One impact of a neutral 6.8 eV Xe atom on Pt(111) without adsorbates (impact at 30° to the surface normal on a slab at 0 K, incoming line at perpendicular distances of 1.91 and 0.58 Å from two uppermost Pt atoms, depth positive below the highest host atom and negative above) was studied in r²SCAN molecular dynamics (remark: one trajectory, not a mean), where its projectile kinetic energy at 161.7 fs equals 2.14 eV, its projectile kinetic energy at 197.7 fs equals 2.36 eV, its projectile kinetic energy at 233.7 fs equals 2.35 eV, its projectile kinetic energy at 269.7 fs equals 2.31 eV and its projectile kinetic energy at 305.7 fs equals 2.27 eV.
Within rev-vdW-DF2, an adlayer of MoCp on Si-terminated Mo3Si(110) (surface cell area 2.03 nm²) (remark: a forced packing, past saturation) is found to have a work function Φ at 4.4 nm⁻² of 3.53 eV, a q_Bader per adsorbate (average, 4.4 nm⁻²) of 0.11 e, a work function Φ at 5.9 nm⁻² of 3.67 eV and a q_Bader per adsorbate (average, 5.9 nm⁻²) of 0.07 e.
Within r2SCAN meta-GGA, Ru on the Co site at the Σ11 (113)[1-10] symmetric tilt grain boundary in fluorite CoSi2 (Γ = 1/0.94 atoms/nm²) (remark: not checked against measurements) is found to have an energy of the solute at its most stable segregation site minus that on a substitutional site in bulk CoSi2 of -1.47 eV.
Within transition-state theory on rev-vdW-DF2//r²SCAN+rVV10, dichlorobis(cyclopentadienyl)hafnium adsorbed on TiN (100), bare (1.16 nm² supercell) (remark: not checked against measurements) is found to have an Arrhenius E_des for intact molecular desorption at 250 °C of 0.95 eV, a lg(k_des/s⁻¹), molecular desorption, T = 150 °C of 6.0, a lg(k_des/s⁻¹), molecular desorption, T = 250 °C of 8.2, a lg(k_des/s⁻¹), molecular desorption, T = 350 °C of 9.7 and a lg(k_des/s⁻¹), molecular desorption, T = 450 °C of 10.7.
WSi2 (I4/mmm, No. 139) (C11b structure, uniaxial tension along [101], all other stress components relaxed) was studied in RPBE (remark: the same calculation in r2SCAN missed its lab check; in r2SCAN an instability sets in before the peak), where its ideal tensile strength (first maximum of the true stress) equals 34.2 GPa.
Within HSE06-D3(BJ)//r²SCAN+rVV10, the etch reaction MgF2(s) + TMEDA(g) → MgF2(TMEDA)(g) (TMEDA = tetramethylethylenediamine) of MgF2 bulk phase (P42/mnm) (remark: only r2SCAN+rVV10 has a lab check's verdict) is found to have an overall reaction energy per removed atom of 2.02 eV.
Y-doped monoclinic HfO2 (P21/c) with Y on 18.8% of cation sites and charge-compensating vacancies on 4.69% of O sites (σ = 0, single SQS configuration, Hf26Y6O61) was studied in r²SCAN+rVV10, where its direction-averaged clamped-strain static permittivity equals 16.6, its smallest principal component of the clamped static dielectric tensor equals 14.8, its intermediate principal static dielectric constant (strain-clamped) equals 17.1 and its largest principal static ε_r at constant strain equals 18.0.
Sb replacing Si at the (211) twin in C11b-structured MoSi2 (Γ = 1/0.85 atoms/nm²) was studied in DFT (PBEsol) (remark: not checked against measurements), where its Rice-Wang strengthening energy per solute atom (positive = strengthening, negative = embrittling), solute in its most stable site on either fracture surface equals -1.80 eV.
Within r²SCAN+rVV10, Al_4 on hydroxylated α-Al2O3(0001) (15.3 bridging OH nm⁻²) (lowest total energy among the structures sampled, no cluster-surface reaction) (remark: this method missed its lab check; may include a change of the surface itself; rests on an intact structure that is metastable against reacting with the surface) is found to have an energy to remove one atom from the cluster as an isolated adatom of 1.33 eV.
the ionizing electron–AlH3(NH3) collision producing AlH3 + NH3⁺ + 2e in the gas phase was studied in B2GP-PLYP-D3(BJ)//ωB97X-D3(BJ) (remark: not checked against measurements), where its thermochemical threshold E_th(0 K) equals 11.16 eV.
Within HSE06 hybrid DFT, a carbon interstitial in beta-Si3N4 (charge -1, spin 1/2, about Cs symmetry, nucleus: Si with 3 N at 1.72 to 1.74 Å and 1 C at 1.85 Å, 2.52 Å from the atom with the most spin, mean of 2 alike) is found to have a N↑ − N↓ in the atom's Voronoi cell of 0.030 electrons, a net s-electron spin within the atom's projector augmented-wave sphere of 0.011 electrons, a PAW-sphere p spin population of the atom of 0.012 electrons and an atomic d spin population ρ_d (PAW sphere) of 0.002 electrons.
the bond scission of adsorbed SiI2(CH3)2 that gives SiI(CH3)2* and I* on molybdenum (110) was studied in RPBE//rev-vdW-DF2 (remark: it probably has a faster way to split; further bonds break past the saddle), where its energy barrier for the surface reaction from the adsorbed initial state equals 0.05 eV and its E_TS relative to the gas-phase reactant equals -0.17 eV.
an isolated neutral Cr–Br atom pair (state: lowest found, ratio: interaction energy / unscreened nuclear repulsion energy) was studied in scalar-relativistic r²SCAN (remark: not checked against measurements), where its screening function φ(0.6 Å) equals 0.0390, its screening function φ(0.7 Å) equals 0.0276, its screening function φ(0.8 Å) equals 0.0195, its screening function φ(0.9 Å) equals 0.0136, its screening function φ(1 Å) equals 0.00953 and its screening function φ(1.1 Å) equals 0.00672.
the aqueous cleavage of the Si-O bond of Si-OH at a corner of the cube Si8O12, whose other corners bear H (a cluster model of SiO2) by HF with H3O⁺ (with 3 extra water molecules treated explicitly, 1 mol L⁻¹ preassembled etchant, via an associative pathway) was studied in ωB97M-V/C-PCM//B3LYP-D4 (remark: this method missed its lab check; the change with temperature is unreliable), where its log10 k (Eyring, per bond, k in s⁻¹, 80 °C, 1 M preassociated etchant) equals -1.3.
The reaction RuCp2 → C10H9Ru* + H* (by C-H scission; RuCp2 = bis(cyclopentadienyl)ruthenium) at a full inhibitor layer of 3-hexyne (bound by hexyne → C6H9* + ½ H2; 3.2 per nm²), less one molecule per cell, on clean (0001) facet of Ru (1.57 nm² supercell) was studied in rev-vdW-DF2//r²SCAN+rVV10 (remark: not checked against measurements; an unconfirmed saddle), where its transition-state energy referenced to the reactants at infinite separation equals 0.92 eV, its activation energy E_a referenced to the adsorbed state equals 1.38 eV and its increase in TS energy caused by the inhibitor, relative to the uninhibited surface, each at its best site equals 2.64 eV.
Within RPBE, Si (Fd-3m, No. 227) (under [221] uniaxial tensile stress) is found to have a true tensile stress at 15% strain of 17.3 GPa, a true tensile stress at 17.5% strain of 18.5 GPa, a true tensile stress at 20% strain of 19.1 GPa, a true tensile stress at 22.5% strain of 19.1 GPa, a true tensile stress at 23.8% strain of 19.1 GPa and a true tensile stress at 25% strain of 16.8 GPa.